Computed values

amorphous InGaZnO4 with 6.9 OH per nm², surface Zn atom (bonded to 4 O; 2.6 Å below the adsorbate-free surface's top heavy atom) beside intact adsorbed ZnCl2, coverage 0.86 per nm²; HSE06 ΔSCF on r2SCAN+rVV10 geometries (remark: its lab check passed, but had no case like this; one small patch, and a learned potential made the glass; the surface is metastable, as it has a lower form; a bond of the surface opens); Zn 2p3/2 chemical shift referenced to the substrate's own Zn 2p3/2 line: 0.05 eV